First-principles data

Zn4InGaO7 (P63/mmc) by r2SCAN + SOC → valence-band spin splitting 0.00 meV, valence-band spin-splitting strength αv 0.00 eV Å, spin splitting ΔCB 0.00 meV, conduction-band spin-splitting coefficient α 0.00 eV Å